Calculated properties

[r2SCAN meta-GGA] V20Si4C7P in Cmm2, (021) surface: surface energy = 2.81 J/m²
[r2SCAN meta-GGA] Ca₂GeO₄ (dicalcium germanate) in #227, (100) slab: surface energy = 0.88 J/m²